Simulation summary

r2SCAN+rVV10 predicts that rock-salt AlN co-doped with 12.5 at.% Be and 12.5 at.% Ti (cation basis) (zero stress, one Al36Be6Ti6N48 special quasirandom structure (SQS)) has an effective coordination number of Al of 5.9, a mean bond length of Al of 2.018 Å, an effective coordination number of Ti of 5.6, a mean bond length of Ti of 2.030 Å, an effective coordination number of Be of 3.2 and a mean bond length of Be of 1.793 Å.
r2SCAN+rVV10 gives ZrO2:Al,Cl (P21/c monoclinic) with 6.25% cation-site Al and 3.12% anion-site Cl (zero stress, one Zr30Al2O62Cl2 special quasirandom structure (SQS)) an effective coordination number of Al of 5.2, a mean bond length of Al of 1.917 Å, an effective coordination number of Zr of 6.4, a mean bond length of Zr of 2.135 Å, an effective coordination number of O of 3.3 and a mean bond length of O of 2.121 Å.